Computed values

Within r2SCAN+D3(BJ), SiH₄ (monosilane) (No. 217) (remark: doubtful) is found to have a harmonic mean of the directional hole effective masses of 1.335 m_e.